First-principles data

At the RPBE//rev-vdW-DF2 level, the ligand-dissociation step Pt(cyclo[CCHCHCHCH])* ⟶ Pt* + cyclo[CCHCHCHCH]* at the Pt(111) surface (remark: this method puts whole depositions too far uphill; an adsorbate's ring lies on the surface, and has nearly left its metal) shows a reaction energy with each species adsorbed separately of 0.65 eV. At the LAK on r²SCAN geometries level, a Ga atom (bonded to 4 O at 1.79 to 1.89 Å) in amorphous Ga-Zn oxide (Ga:Zn = 1:2) (defect-free, quenched sample 5) (remark: such values missed their lab check; a learned potential made the glass; the sign means little, as η is near 1) shows a gallium-71 quadrupolar coupling C_Q of -19.2 MHz. According to r²SCAN+rVV10, a shorted capacitor of polar (Pca21) Hf0.5Zr0.5O2 (001) between Ti(0001) electrodes (8 cation planes thick, ordered alloy, hcp Ti strained to fit the film, abrupt single-domain model, polarization counted from cubic fluorite, polarized from bottom to top, with one O moved from the film's outermost layer into the electrode at the bottom interface, one per 79 Å², neutral cell, planes counted from the interface that the polarization points away from) (remark: not checked against measurements; the film became distorted at an interface) has an energy shift of the bands in cation layer 7 upon defect formation (E<sub>F</sub> set to zero) of 0.01 eV and an energy shift of the bands in cation layer 8 upon defect formation (E<sub>F</sub> set to zero) of 0.01 eV. According to ωB97M-V/SMD//B3LYP-D4 with no outer waters, the aqueous conversion of [Ce(HO2)(O2)(H2O)5]⁺ (roughly capped square antiprismatic, singlet, ligand bound by 3 O and 1 OH, protonated at coordinated O) to [Ce(HO2)(O2)(H2O)4]⁺ (dodecahedral, singlet, ligand bound by 3 O and 1 OH, protonated at coordinated O) (balanced by liquid water; ligand, in any protonation state: peroxide) (remark: not checked against measurements) has a ΔG°(25 °C) of -2.0 kJ/mol.